Simulation summary

Crystal & Space group & System & Theory & Remark & Result \\
\hline
KO$_{3}$Sb & No. 148 & under +2.25% shear between [0001] and [11-20] & DFT (LDA) & doubtful & hole eff. mass (directional harmonic avg.) 3.853 m_e \\
InGaAl2O6 & R3 & at 2.5 GPa & rSCAN & doubtful & hole eff. mass (directional harmonic avg.) 1.825 m_e \\
O$_{4}$Sn$_{3}$Zn & No. 160 & under an applied pressure of 0.5 GPa & DFT (LDA) & - & hole eff. mass (directional harmonic avg.) 1.224 m_e \\
FeP2S4 & Pnma & at 3 GPa & DFT-PBEsol & doubtful: the gap is so narrow that the bands may be inverted & hole eff. mass (directional harmonic avg.) 2.718 m_e \\
AlGa4PAs4 & Cm & - & PBEsol+D3 & - & hole eff. mass (directional harmonic avg.) 0.140 m_e \\
ordered In$_{0.25}$Sc$_{0.25}$Al$_{0.5}$N & No. 156 & +2% biaxial strain parallel to (10-10), zero out-of-plane strain & rVV10 & - & hole eff. mass (directional harmonic avg.) 0.770 m_e; energy relative to the unstrained structure 11.18 meV atom⁻¹; average in-plane stress (σ$_{xx}$ + σ$_{yy}$)/2 (tensile > 0) 6.592 GPa \\
Be$_{3}$MgO$_{4}$ & No. 121 & - & DFT-r2SCAN & doubtful & hole eff. mass (directional harmonic avg.) 1.127 m_e \\
O$_{7}$SZr$_{4}$ & No. 25 & - & DFT-PBEsol & - & hole eff. mass (directional harmonic avg.) 1.146 m_e \\